DFT results

Compound & Case & Theory & Remark & Final-state energy with products adsorbed, relative to reactants at infinite separation [eV] \\
\hline
clean (0001) surface of ruthenium & reaction Si(nBu)(OH)3 → Si(nBu)(OH)2* + OH* (Si(nBu)(OH)3 = butyltrihydroxysilane), 1.01 nm² cell & r2SCAN+rVV10 & not checked against measurements & -1.98 \\
clean (111) surface of copper & reaction Ru(dmbd)(CO)3 → Ru(dmbd)(CO)2* + CO* (Ru(dmbd)(CO)3 = tricarbonyl(2,3-dimethylbutadiene)ruthenium) at a full inhibitor layer of ethanol (bound by EtOH → C2H5O* + ½ H2; 4.7 per nm²), less one molecule per cell,, 1.48 nm² cell & rev-vdW-DF2//r2SCAN+rVV10 & not checked against measurements; the inhibitors move aside, over an unknown barrier & 0.30 \\